BaMg4La (space group F-43m), neutral Mg vacancy, 24-atom cell | DFT-PBEsol | mean radial displacement of the defect's first coordination shell (positive outward) 0.031 angstrom | max. displacement of host atoms 0.082 angstrom
InAlSb2 (space group P-4m2), neutral In-on-Al antisite, under +1% of biaxial strain in the (001) plane, 32-atom cell | DFT-PBEsol | mean radial displacement of the defect's first coordination shell (positive outward) 0.121 angstrom | max. displacement of host atoms 0.121 angstrom
kochkarite (PbBi4Te7), neutral Pb-on-Bi antisite (site 1 of 2), 36-site supercell | PBE+D3(BJ) | mean radial displacement of the defect's first coordination shell (positive outward) 0.043 angstrom | max. displacement of host atoms 0.045 angstrom
In5P2As2Sb (space group Cm), neutral P-on-As antisite (site 2 of 2), 30-atom cell | DFT (LDA) | mean radial displacement of the defect's first coordination shell (positive outward) -0.062 angstrom | max. displacement of host atoms 0.064 angstrom